| Compound | Symmetry | Case | Functional | Result |
|---|---|---|---|---|
| TlReO4 | Pbcn | (101) surface | r2SCAN+rVV10 | E_surf 0.23 J/m2 |
| CsBiHf2S6 | Pnma | - | r2SCAN+rVV10, with faces that a learned potential relaxed and DFT didn't | formation energy of a 5 nm nanoparticle from MLIP-relaxed slabs (no DFT relaxation) -1.377 eV/atom |
| PdPtGa2 | Fm-3m | - | DFT-r2SCAN | incompressibility 173 GPa |
| Bi26ThTe11Se8S3 | R3 | - | vdW-DF-cx | density 8.32 g/cm3; E_hull (compound itself excluded from the hull) 56 meV atom⁻¹; N(EF) 0.23 per eV per atom |
| YAlB2O6 | C2/c | - | DFT-r2SCAN | net magnetic moment μ 0.00 Bohr magnetons per atom |
| CdZn4Be3Se8 | P1 | carriers: holes | DFT-HSE06 | HSE06 hole effective mass along the lightest direction 0.30 m_0; HSE06 hole effective mass along the heaviest direction 1.36 m_0; assured valence-band density of states effective mass at the HSE06 level 0.60 m_0; HSE06 hole complexity factor 1.1; assured valence-band Fermi surface complexity factor Nv*K* from HSE06 1.1; smallest HSE06 direct gap between the top two valence bands near the band edge 0.11 eV |
| CsRb3Cd4Cl12 | Pm | (101) slab | r2SCAN+rVV10 | E_surf 0.30 J/m2 |
| Sr3Ga3Ge2TaO14 | P321 | - | DD-RSH-CAM with spin-orbit coupling | calculated smallest vertical gap relative to the band gap Eg, both from DD-RSH-CAM 0.08 eV |